First-principles data

Task: estimate the SevenNet-l3i5+D3(BJ) (machine-learned potential) result for Mg3H4O5 (P-3m1, #164) (-1% strain applied along the [1-100] axis).
Answer: cell volume per atom 8.2 Å³ per atom

Q: What does DFT-PBE give for W3N8 (Cmmm, #65) ((100) plane strained biaxially by -1%)?
A: The cell volume per atom is 12.1 Å³ per atom.

Q: What does MACE-MPA-0 (machine-learned potential) give for Al2GaBAs4 (P-42m, #111) ((001) plane strained biaxially by +1.2%)?
A: The cell volume per atom is 21.3 Å³ per atom.

Q: What does PET-OMAD-S (machine-learned potential) give for Hf2N (P4_2/mnm, #136)?
A: The cell volume per atom is 15.1 Å³ per atom.